DFT results

Compound	Symmetry	Method	Cell volume per atom [Å³ per atom]
RbCoBiCl6	P312	SevenNet-0 (machine-learned potential)	32.1
Li4OBrCl	Cmcm, no. 63	PBEsol+D3	13.6
MgCu2SiS2Te2	Fmm2	r2SCAN	22.7
YbPdIr	Imma	r2SCAN-L	18.0
RuRhCo2Ni	Cm	r2SCAN	12.1
Ti2CoGa	P4/mmm	r2SCAN+rVV10	14.0
CaLi2I4	C2/m, no. 12	PBEsol	35.1
Ta2ScLuO8	P2, no. 3	r2SCAN	12.1
Ti3Pd2	P4/mmm	MACE-MPA-0 (machine-learned potential)	16.0
1T-niobium disulfide	P-3m1, no. 164	rev-vdW-DF2	19.0
La6SeSO6	R3, no. 146	PBEsol	20.8
Fe2Se2S	C2, no. 5	PBEsol	14.7